Simulation summary

r2SCAN run on Si, substitutional Mo, q = -1, 1 unpaired spin finished: displacement of Mo from the lattice site = 0.00 Å